Simulation summary

When polar orthorhombic (Pca21) HfO2 with In on 6.25% of the cation sites and compensating vacancies on 1.56% of the O sites (clamped to the polar phase's (111) plane at +2% biaxial strain, in its own lowest orientation, one quasi-random Hf30In2O63 cell) is calculated with r²SCAN (remark: not checked against measurements), the ΔE relative to the polar Pca2_1 film is 0.0 meV per formula unit.

When the band of the Ru-O stretch of O bonded to Mo and Ru (mixed with the Mo-Cl stretch of Cl bonded to Mo; the higher in wavenumber of 2 such; one mode per cell) at the reacting site before the step MoO2Cl* → MoO2* + Cl* (earlier: MoO2Cl2 dissociates at its bond to Cl) on bare Ru(0001) (1.0 nm² cell) is calculated with GGA-PBEsol (remark: such values missed their lab check in r2SCAN+rVV10), the band position (harmonic approximation) is 439 1/cm.

When the step Mo(OH)Cl₄* + H* → MoCl₄* + H₂O* on Mo₅Si₃(110) with Si termination is calculated with r2SCAN+rVV10//rev-vdW-DF2 (remark: this method puts whole depositions too far uphill; a bond is so stretched that an adsorbate may be little more than its pieces), the ΔE_rxn (species adsorbed separately) is 0.73 eV.

When an extra K atom in amorphous MoN (relaxed from the largest voids, mean over sites) is calculated with RPBE on r2SCAN geometries (remark: the same calculation in r2SCAN missed its lab check; a learned potential made the glass; other atoms move most in some hops; the glass settled further at some sites; an estimate, as the glass settled further at some sites; single hops understate the barrier to diffusion), the solution energy at the saddle point of the lowest-barrier hop, relative to bulk K is 4.10 eV.

When an O atom (bonded to 2 In and 1 Ga; 3.45 Å from the defect) at an O vacancy (charge 0; the missing O was bonded to 1 In and 2 Ga; nearest metals Ga at 1.6 Å, In at 1.7 Å, Ga at 2.2 Å, Zn at 2.9 Å and In at 3.1 Å) in a-In–Ga–Zn–O with cation ratio In:Ga:Zn = 2:3:1 is calculated with LAK on r2SCAN geometries (remark: such values missed their lab check; a learned potential made the glass), the ¹⁷O quadrupolar coupling constant C_Q is 5.42 MHz.

When the (MeCp)Rh(chd) + HCOOH gas-phase protolysis to Rh(HCOO)(chd) + MeCpH (MeCpH: 1-methylcyclopentadiene, chd: 1,3-cyclohexadiene) is calculated with ωB97M-V//ωB97X-D3(BJ), the κ_Eckart (highest TS, 100 °C) is 3.8, the κ_Eckart (highest TS, 200 °C) is 2.3, the κ_Eckart (highest TS, 300 °C) is 1.8 and the κ_Eckart (highest TS, 400 °C) is 1.5.

When hydrogen interstitial defect in amorphous In-Ga-Zn oxide of metal composition In:Ga:Zn = 1:3:2 (168-atom sample no. 1) is calculated with r2SCAN + transition-state theory (remark: a learned potential made the glass; the activation energy is too high, to judge by measurements), the log D (base 10, D in cm²/s) for the +1 charge state at 100 °C is -18.7, the log D (base 10, D in cm²/s) for the +1 charge state at 200 °C is -15.1 and the log D (base 10, D in cm²/s) for the +1 charge state at 300 °C is -12.7.

We ran r2SCAN+rVV10 on one H2O molecule in glassy CaMgSi₂O₆ (remark: not checked against measurements; a learned potential made the glass; for the intact gas, which may also react with the glass; in some cells the gas reacts beyond the saddle, or a lower path may be missing, or one of the path's saddles is unconfirmed, so the barrier may be too low) and found that its energy barrier for permeation from the gas phase to the highest saddle point on the most favourable path through the glass, median across 5 simulation cells is 0.29 eV, its zero-point-corrected permeation barrier (maximum along the most favorable pathway through the glass, referenced to the isolated gas-phase species, median of 5 simulation cells) is 0.42 eV, its median diffusion barrier over 5 cells (highest point on the lowest-barrier path through the glass, relative to the lowest-energy site) is 1.71 eV and its diffusion barrier including zero-point energy, from the lowest-energy site to the top of the easiest path through the glass (median over 5 cells) is 1.73 eV.

We ran HSE06 on Li on Ga's site next to Sc on Ga's site in wurtzite GaN (space group P63mc) (net spin 1 μB at charge -1 and 0 μB at charge -2) (remark: such values missed their lab check) and found that its emission bandwidth at 0 K for electron capture by a center of charge -1 is 0.47 eV and its emission FWHM at 0 K for hole capture in charge state -2 is 0.33 eV.

We ran r²SCAN on H grain boundary diffusion along the Σ9 (221)[11̄0] symmetric tilt boundary in fcc Cu (remark: this method missed its lab check) and found that its segregation energy from the Cu lattice interior, most stable bulk site as reference (negative = stable segregation) is -0.20 eV.

We ran r2SCAN with a full core hole on an O atom (of a hydroxyl; neighbours Ga at 1.93 Å (which has 4 O), In at 2.35 Å (6 O); H at 0.975 Å; 0.97 Å from the defect) at interstitial H (charge +1; as a hydroxyl; nearest metals Ga at 2.4 Å, In at 2.6 Å, In at 2.8 Å, Zn at 2.9 Å and Ga at 3.1 Å) in InGaZnO₄ quenched into the amorphous state at 270 K ps⁻¹ (1 eV broadening, energy scale calibrated to ZnO's measured peak) (remark: such values missed their lab check; a learned potential made the glass) and found that its leading-edge position of the O K-edge XAS at σ_abs = 0.25 Mb is 533.74 eV, its center of mass of the O K-edge XAS spectrum between 528 and 548 eV is 538.82 eV and its O K-edge NEXAFS peak energy (sole peak) is 535.5 eV.

We ran PBE0-D3(BJ)//ωB97X-D3(BJ) on Ir(OH)₂F₄ + H₂O → Ir(OH)₃F₃ + HF (gas-phase protonolysis) (remark: the same calculation in ωB97M-V missed its lab check on transition metals' reaction enthalpies; strong spin-orbit coupling is left out) and found that its ΔH of reaction at 298 K is -24.4 kJ/mol.

We ran HSE06 ΔSCF on an O atom (bonded to 3 Al at 1.76 to 1.95 Å; 3.8 Å from the defect's centre; 5.6 Å into the amorphous Al2O3 from the interface) at interstitial H (charge +1; 4.9 Å into the amorphous Al2O3 from the interface) in a stack of a-HfO₂/a-Al₂O₃ stack (remark: atoms' shifts narrowly missed their lab check; one small model of the interface) and found that its oxygen 1s binding energy minus its average over the interior of the amorphous Al₂O₃ lacking the defect is 0.61 eV.

When a single O vacancy near where HfO₂ meets the Ga-terminated (001) face of GaAs (0.1 Å into the GaAs from interface 1, the upper cation-terminated (001) face of GaAs against HfO2, total charge 0, reaction: the O vacancy + H2 → 2 H on its cations) is calculated with r2SCAN + transition-state theory with a kT/h prefactor (remark: one path at one site in one model; the products have a lower arrangement; not checked against measurements), the decadic logarithm of the ZPVE-corrected rate constant of the reverse reaction in s⁻¹ at 125 °C is -0.6 and the decadic logarithm of the ZPVE-corrected rate constant of the reverse reaction in s⁻¹ at 400 °C is 5.1.

We ran DD-r2SCAN on Mg on Si's site next to interstitial H in β-Si3N4 (space group P63/m) (net spin 1 μB at charge -2 and 0 μB at charge -3) (remark: one charge is never the lowest (negative U); it has rearranged away from the named sites; the pair isn't bound at some charges; one vibration describes it poorly; from an extrapolated curve; such barriers missed their lab check, and real ones can be far lower) and found that its ΔE_b for hole capture, q = -3 (classical, from potential energy curves along the configuration coordinate) is 2.20 eV.

We ran r²SCAN on an O atom (neighbours In at 2.02 Å (which has 5 O), In at 2.05 Å (5 O), In at 2.19 Å (6 O); 2.14 Å from the defect) at an O vacancy (charge +2; the missing O was bonded to 4 In; nearest metals In at 2.3 Å, In at 2.3 Å, In at 2.5 Å, In at 2.7 Å and Ga at 3.8 Å) in amorphous indium gallium oxide with an atomic In:Ga ratio of 2:1 (remark: such values missed their lab check; a learned potential made the glass) and found that its ¹⁷O quadrupolar coupling constant C_Q is 6.10 MHz and its quadrupolar asymmetry parameter η_Q is 0.55.

When a shorted capacitor of polar (Pca21) Hf0.5Zr0.5O2 (001) between N-ended TiN(111) electrodes (8 cation planes thick, ordered alloy, rock-salt TiN strained to fit the film, abrupt single-domain model, polarization counted from cubic fluorite, with 1 O added for each outermost cation at its top interface, polarized away from the top interface) is calculated with spin-polarized r2SCAN+rVV10 on geometries relaxed without spin (remark: not checked against measurements; an electrode reconstructed; an electrode reconstructed in the reference capacitor; includes any change in the interface's reconstruction), the energy of the oxidized interface relative to the stoichiometric one (uncorrected, referenced to O₂ at 0 K) is -2.71 eV per O added.

We ran r2SCAN+rVV10 + transition-state theory with a kT/h prefactor on a Si-centred dangling bond with C₃ back-bonds near the nitrogen-incorporated SiO₂/4H-SiC polar-face interfaces (0.7 Å into the 4H-SiC from interface 1, the Si face, (0001), of 4H-SiC against nitrided SiO2, total charge 0, reaction: Si-H + HCl → Si-Cl + H2) (remark: one path at one site in one model; not checked against measurements) and found that its log10 of the ZPE-corrected forward rate constant in s⁻¹ at 125 °C is 0.3 and its log10 of the ZPE-corrected forward rate constant in s⁻¹ at 400 °C is 5.7.

We ran HSE06-D3(BJ)//r2SCAN+rVV10 on the reaction O-H* + ZrCp(NMe2)3 → O-Zr(C5H5)(NMe2)2* + HNMe2 (first ligand exchange) on α-cristobalite SiO₂(101) with single silanols (one OH per surface Si) at 4.9 per nm² (1.63 nm² cell) (remark: r2SCAN+rVV10 missed its lab check on barriers; a barrierless path may exist; a higher saddle may lie on the way; the saddle covers only a later part of the step; the saddle covers only part of the step) and found that its E_b,rev referenced to the adsorbed products is 0.31 eV.

We ran RPBE//rev-vdW-DF2 on the reaction Cu(hfac)2(g) + 3 Al(C2H5)3(g) → CuAl(s) + 2 Al(C2H5)2(hfac)(g) + 5 C2H4(g) + 5/2 H2(g) (hfac: hexafluoroacetylacetonate) (remark: this method missed its lab check, putting depositions too far uphill) and found that its electronic reaction energy ΔE_r is -0.86 eV, its reaction free energy at 200 °C with each gas at 1 bar is -4.69 eV, its reaction free energy at 300 °C with each gas at 1 bar is -5.35 eV and its reaction free energy at 400 °C with each gas at 1 bar is -6.01 eV.

We ran ωB97M-V/C-PCM//B3LYP-D4 on the aqueous cleavage of the W-O bond of WO2(OH)-OWO2OH (a cluster model of WO3) by acid hydrolysis with H3O⁺ (2 further explicit waters, etchant at 1 mol/L, hydrolysis) (remark: this method missed its lab check; in ωB97M-V/SMD it lies below a neighboring minimum, so is no barrier from that side; includes the metal's uptake of water; the metal may hold too few waters; forms with a further bridge, which can be much lower, were left out) and found that its ΔG‡ (W–O cleavage, 25 °C, vs. separated reactants) is -1.8 kJ/mol.

We ran r2SCAN on r2SCAN+rVV10 geometries on the reaction Ga-O + H2 → Ga-H + H-O of one molecule with one Ga-O bond in amorphous Ga2O3 (at one 1.87 Å bond picked as typical, with the attacked Ga bonded to 4 O, and the leaving O to 3 Ga at angles of 111° and 121° to the bond) (remark: the same calculation in r2SCAN+rVV10 missed its lab check on reaction energies; a learned potential made the glass; other bonds change too; the search is unsure in glasses with a metal; reducing the cations instead may be far more favourable) and found that its ΔE_rxn (vs. free molecule + empty glass, negative = favourable) is 1.31 eV.

We ran r2SCAN+rVV10//rev-vdW-DF2 on Cu(acac)2 adsorbed on Al-terminated θ-CuAl2(001) precovered with 21.9 Cu per nm² (1.83 nm² cell, acac: acetylacetonate) (remark: the same calculation in rev-vdW-DF2 missed its lab check on clean surfaces; the surface itself rearranges; the layer rearranges into a lower form than its reference; an adsorbed state may be short-lived; it may split as it lands; the layer is metastable; the clean surface was searched harder than the layer) and found that its change in adsorption energy relative to the clean surface (positive = weaker binding) is 0.46 eV.

When a Ga atom (bonded to 5 O; 3.99 Å from the defect) at an O vacancy with one H 3.6 Å away (charge -1; as H on metal; the missing O was bonded to 3 In and 1 Zn; the metals nearest to the vacant site are In at 1.7 Å, In at 2.0 Å, In at 2.3 Å, In at 3.5 Å and In at 3.9 Å) in a-In–Ga–Zn–O with cation ratio In:Ga:Zn = 10:1:1 is calculated with r²SCAN (remark: not checked against measurements; a learned potential made the glass; it may ionize in a larger cell; metals trap two of the electrons, and in HSE06 such forms are almost never as stable as charge +1; without the cell's charged background, about 0.2 eV higher per unit of positive charge; with the core hole its sign may differ), the initial-state contribution to the Ga 1s binding energy shift from the average over Ga atoms in the defect-free film is 0.30 eV and the Ga 1s BE shift (initial state only, same atom, defective minus pristine) is 0.06 eV.